At the transition-state theory on HSE06-D3(BJ)//r2SCAN+rVV10 level, the reaction O-[C3H9Si]* + MoO2Cl2 → O-MoOCl2(O[C3H9Si])* at a full inhibitor layer of (dimethylamino)trimethylsilane (bound by SiMe3(NMe2) + H* → SiC3H9* + C2H7N; 2.0 per nm²) on β-Si3N4(0001) with mixed OH/NH termination (6.0 and 6.0 groups per nm², respectively) (1.50 nm² cell, gas at 10 Pa) (remark: not checked against measurements; the slab has a lower form; with estimated vibrations) shows a lg(k/s⁻¹) for the reaction starting from the adsorbed state, 400 °C of -7.6.
At the transition-state theory on optB88-vdW//r2SCAN+rVV10 level, the reaction O-H* + Ge2H6 → O-GeH3* + GeH4 on dried amorphous SiO2 surface exposing strained Si sites (free OH density 1.4 nm⁻²) (1.45 nm² cell, gas at 10 Pa) (remark: r2SCAN+rVV10 missed its lab check on sticking probabilities; one patch of a glass that a learned potential made; the slab has a lower form; with estimated vibrations) shows a lg(k/s⁻¹) for the reaction starting from the adsorbed state, 250 °C of -8.9.